crystal, space group, system, functional, remark, result
TaMoN2, P2, -, DFT-PBEsol, -, cell volume per atom 10.3 Å³/atom
Sr3NiAg, P-1, "neutral interstitial Ag, 30-atom cell", DFT (r2SCAN), -, DOS near EF (about ±0.4 eV) 0.786 states/eV per atom
(100) Ag2Ga2SSe3 surface, C2, 16.3 Å film, DFT (r2SCAN), -, electron affinity χ 4.82 eV
Fr2LuAgBr6, Fm-3m, "neutral Fr interstitial, 30-atom cell", hybrid DFT (HSE06), -, calculated widest band gap in the vicinity of the Fermi level 3.352 eV; calculated energy gap between occupied and unoccupied states 0.000 eV
Pt2AgGa, P4/mmm, "neutral Ga vacancy, 32-atom cell", hybrid DFT (HSE06), -, DOS near EF (about ±0.4 eV) 0.225 states/eV per atom
VMnFeCo, F-43m, "(110) surface, 4.0 Å film", AM05, doubtful, magnetic moment 1.21 μ_B/atom
(010) La3NiSi3 surface, Imm2, 10.8 Å film, hybrid DFT (HSE06), doubtful: it includes the strain energy of another functional's geometry, surface formation energy 1.43 J m⁻²
Ca4SnTe5, I4/mmm, "Sr replacing Ca (site 1 of 2), 12.5% Sr", DD-r²SCANH, -, calculated widest band gap in the vicinity of the Fermi level 1.253 eV; calculated energy gap between occupied and unoccupied states 1.253 eV
TaN, P-62m, "Ga replacing Ta (6-fold site), 1 in 18", rev-vdW-DF2, -, DOS near EF (about ±0.4 eV) 0.138 states/eV per atom
La5Tl3, C2/c, -, DFT-PBEsol, -, DOS near EF (about ±0.4 eV) 1.182 states/eV per atom
AgCu2Al, P4mm, "neutral Cu vacancy defect (9-fold site), 32-atom cell, from the pure elements", PET-OMat-S (machine-learned potential), -, formation energy E_f 0.63 eV
CoMg2In2, P4/mmm, -, rVV10, -, cell volume per atom 24.1 Å³/atom
Ca2Pt3PdAl4, P-4m2, "neutral Pt vacancy defect (4-fold site), 40-atom cell", AM05, -, DOS near EF (about ±0.4 eV) 0.464 states/eV per atom
CeNi2Ge2, I4/mmm, -, DFT-PBEsol, -, largest local magnetic moment (spin contribution) 0.000 μB; spin polarisation near the Fermi level 12.48 %
(100) MnCu4S5 surface, I-4, 16.2 Å film, BEEF-vdW, doubtful: it includes the strain energy of another functional's geometry, surface formation energy 0.63 J m⁻²
ZrRu2SiGe, I4mm, -, MACE-MPA-0 (machine-learned potential), -, bulk modulus 155 GPa
(100) SrNiGa3 surface, I4mm, 8.5 Å film, hybrid DFT (HSE06), doubtful: it includes the strain energy of another functional's geometry, surface formation energy 0.96 J m⁻²
WCo, R-3m, "(11-20) surface, 5.4 Å film", hybrid DFT (HSE06), doubtful: it includes the strain energy of another functional's geometry, surface formation energy 2.77 J m⁻²
4H-AgI, P63mc, "sheet, 4 layers", DFT (r2SCAN), -, electron affinity χ 3.80 eV
CdHg3Se2Te2, R3m, "neutral Hg vacancy defect (next to 4 Se), 32-atom cell, from the pure elements", DFT (r2SCAN), -, formation energy E_f 1.78 eV
SrGa6, P4/mmm, -, optB88-vdW, -, DOS near EF (about ±0.4 eV) 0.307 states/eV per atom
Hf3Si, I4/mmm, -, revTPSS, -, DOS near EF (about ±0.4 eV) 0.844 states/eV per atom
Fe4Pt5Pd, P4/mmm, -, EAM (force field), -, Hill-averaged shear modulus GH 56.63 GPa; Hill Young's modulus EH 156.4 GPa; elastic constant C11 340.7 GPa; elastic constant C12 162.2 GPa; elastic constant C13 202.1 GPa; elastic constant C33 213.9 GPa
(11-20) PtPd5 surface, P-6m2, 5.4 Å film, r²SCAN+SOC, doubtful: it includes the strain energy of another functional's geometry, surface formation energy 1.85 J m⁻²
(100) UAsTe surface, P4/nmm, 10.2 Å film, DFT-PBEsol, -, DOS near EF (about ±0.2 eV) 2.335 states/eV per atom; spin polarisation near the Fermi level 89.67 %; largest local magnetic moment (spin contribution) 1.833 μB
SrMg2Pt, R3m, "Ir replacing Pt, 1 in 8", DFT (r2SCAN), -, a 4.625 Å; lattice parameter c 17.01 Å; mean dopant-site bond length (CN = 7) 2.779 Å; change in average atomic volume -0.430 %
Ti6Al2P, P-62m, "neutral Ti vacancy (13-fold site), 54-atom cell", DFT (r2SCAN), doubtful: the result may have an error that comes from the set-up or the analysis, average outward displacement of the defect's nearest neighbors -0.055 Å
(001) Ru3Rh2CoAl6 surface, Immm, 12.5 Å film, N12, -, calculated energy band gap 0.00 eV
MgGeP2, I-42d, "Ni substituting for Ge, 1 in 8", PET-OMat-S+D3(BJ) (machine-learned potential), -, substitutional energy 1.69 eV
SrMg4La, F-43m, "Zn replacing Mg, 1 in 16", hybrid DFT (HSE06), -, DOS near EF (about ±0.4 eV) 0.648 states/eV per atom
FeVO4, Pnc2, "Pb replacing Fe, 1 in 4", DFT (r2SCAN), not the ground state, a 4.892 Å; length of lattice vector b 4.541 Å; lattice parameter c 5.679 Å; mean dopant-site bond length (CN = 6) 2.178 Å; change in average atomic volume 5.061 %
TaNb2, I4/mmm, "(001) surface, 19.7 Å film", DFT (LDA), -, DOS near EF (about ±0.2 eV) 1.310 states/eV per atom